1. the reaction RhO(Me-amd)* → RhO* + Me-amd* on Rh(111), Me-amd: N,N'-dimethylacetamidinate: harmonic transition-state theory on r2SCAN+rVV10//rev-vdW-DF2 (remark: the same calculation in rev-vdW-DF2 missed its lab check on barriers; the slab's lower magnetic state isn't used) log10 of the forward rate constant in s⁻¹ at 200 °C 6.5, log10 of the forward rate constant in s⁻¹ at 300 °C 7.8, log10 of the forward rate constant in s⁻¹ at 400 °C 8.8, log10 of the site-normalized backward rate constant in s⁻¹ at unit coverages, 300 °C 11.3